DFT results

Q: What does DFT-HSE06 give for interstitial Zr in monoclinic ZrO2 in P21/c (charge -1, spin 1/2, about C1 symmetry, nucleus: Zr with 7 O at 2.14 to 2.31 Å and 1 Zr at 2.67 Å, with the most spin) (remark: not checked against measurements)?
A: The quadrupolar coupling constant of ⁹¹Zr is 30.9 MHz and the EFG asymmetry (V_xx − V_yy)/V_zz is 0.78.